According to TM, GaH$_{2}$K (space group Cmcm, No. 63) has a cell volume per atom of 17 Å3/atom.
According to DD-r2SCANH, B$_{2}$O$_{6}$PbSi (space group R$\bar{3}$, No. 148) has a calculated direct band gap of 7.349 eV.
According to SCAN, AsB$_{3}$GaN$_{3}$ (space group P3m1, No. 156) (remark: doubtful: the cell isn't fully relaxed) has an average DOS within approximately ±0.2 eV of the Fermi level of 0.070 states/eV per atom.
At the WC level, Mg$_{3}$O$_{4}$Zn (space group Pm$\bar{3}$m, No. 221) (-1.5% uniaxial strain along [111]) shows a cell volume per atom of 10 Å3/atom.